Computed values

With HSE, we obtain for a complex of titanium substituting for aluminum and lithium substituting for aluminum in AlN (charge -2, spin 1/2, about Cs symmetry, nucleus: N with 3 Al at 1.85 to 1.89 Å and 1 Ti at 2.03 Å, 2.03 Å from the atom with the most spin, mean of 2 alike) a ¹⁴N isotropic hyperfine coupling constant of -2.14 MHz, a ¹⁴N anisotropic hyperfine constant b (A∥ = a + 2b) of 1.03 MHz, a ¹⁴N NQCC of -0.59 MHz, a quadrupole asymmetry parameter of 0.77, a local spin population from Voronoi analysis of 0.022 electrons and a PAW-sphere s spin population of the atom of -0.001 electrons.